Simulation summary

crystal & space group & theory & free-carrier plasma frequency [eV] & r.m.s. Fermi speed [×10⁵ m/s] & ρλ [×10⁻¹⁶ Ω m²] & minimum unscreened plasma frequency [eV] & ω_p,max [eV] & electrical resistivity times electron mean free path (ρ·λ) for transport along the best axis [×10⁻¹⁶ Ω m²] \\
\hline
LaHg₃ & P6₃/mmc & DFT (r2SCAN) & 4.10 & 5.05 & 15.6 & 4.09 & 4.10 & 15.4 \\
Y6Ir2Ga & Immm & DFT (r2SCAN) & 1.61 & 1.94 & 40.6 & 1.53 & 1.76 & 33.2 \\